Task: estimate the r2SCAN result for Mo on Ti's site in rutile TiO2 (P42/mnm) (charge +2, atom: Ti with 6 O at 1.87 to 2.12 Å, 3.6 Å from the defect).
Answer: net Bader charge on Ti in the ground state 2.33 e and defect-induced change in the Bader charge on titanium -0.01 e